First-principles data

gaseous Co(MeCp)(CO), name: carbonyl(methylcyclopentadienyl)cobalt by ωB97M-V//ωB97X-D3(BJ) → GS spin multiplicity 3
an O vacancy holding one H in amorphous Ga2O3, charge 0, with H bonded to Ga at 1.61 Å, Ga at 1.76 Å, and 2.55 Å from the nearest O by r2SCAN meta-GGA (remark: a learned potential made the glass) → net atomic charge of H from Bader analysis -0.42 e